crystal, system, theory, remark, E_mix (reference: SnSSe and HfSSe sheets of the same type) [meV/atom]
Hf₂SnS₃Se₃, sheet, DFT-HSE06, doubtful: it includes the strain energy of another functional's geometry, 53.38